Simulation summary

formula, space group, theory, remark, result
C₃H₅LiO₄, P2₁/c, HSE, -, calculated smallest direct gap 6.89 eV; calculated band gap with SOC 6.85 eV
C₂₈H₄₀B₂N₈Ni, P1̄, r2SCAN+rVV10, -, calculated smallest direct gap 2.30 eV
Na₃Ca₂PaSe₆, C2/m, HSE, -, calculated smallest direct gap 3.02 eV; calculated band gap with SOC 2.84 eV; calculated minimum direct band gap with spin-orbit coupling 2.87 eV
Fe₂P₅O₁₅, Pc, HSE, -, calculated smallest direct gap 3.08 eV
Tl-1212 TlBa₂PrCu₂O₇, -, HSE, 4f levels left out, calculated smallest direct gap 2.41 eV
LiHgPu₂O₈, Cmmm, r²SCAN, -, calculated smallest direct gap 0.30 eV; calculated band gap with SOC 0.27 eV
Dy₄Zr₃O₁₂, P1̄, HSE, 4f levels left out, calculated smallest direct gap 5.96 eV
Na2CoO3, C2/m, HSE, -, calculated smallest direct gap 2.86 eV
pyroxene-type FeGeO₃, -, HSE, -, calculated smallest direct gap 1.73 eV
CsNaPtAs₂, Cmcm, HSE, -, calculated smallest direct gap 1.18 eV; calculated band gap with SOC 0.91 eV; calculated minimum direct band gap with spin-orbit coupling 1.15 eV
C10H18CuN6S2, P-1, HSE, -, calculated smallest direct gap 2.22 eV
Li2PbRuCl8, P-1, HSE, -, calculated smallest direct gap 1.56 eV